compound	space group	method	result
CHf3N3Ti	Pmmm, orthorhombic	DFT-PBEsol	lowest optical phonon at the zone centre (negative if imaginary) 122.0 cm⁻¹
Ag2GaInSe2Te2	C2, monoclinic	PET-MAD-S 1.6 (machine-learned potential)	formation energy -0.4 eV per atom